Simulation summary

compound & system & method & remark & F Bader charge (ground state) [e] & QTAIM charge of F in the presence of the core hole, including the hole's charge [e] \\
\hline
fluorinated (-111) facet of m-HfO2 (θ_F = 18.3 nm⁻²) & surface F atom (bonded to 2 Hf, and to Zr of the adsorbate; 0.4 Å below the adsorbate-free surface's top heavy atom; F-Hf 2.13 to 2.18 Å, F-adsorbate Zr 2.26 Å) beside intact adsorbed Zr(NMe2)4, coverage 0.76 × 10¹⁴ cm⁻² & r²SCAN on r²SCAN+rVV10 geometries & the surface is metastable, as it has a lower form; a bond of the surface opens & -0.77 & -0.04 \\
Si(100)-(2×1) with the dangling bond of every dimer atom saturated by one F & surface F atom (bonded to Si, and to Al of the adsorbate; 0.1 Å above the adsorbate-free surface's top heavy atom) beside intact adsorbed AlMe2Cl, coverage 0.85 × 10¹⁴ cm⁻² & r²SCAN on r²SCAN+rVV10 geometries & at best metastable, as a reacted form is lower & -0.91 & -0.12 \\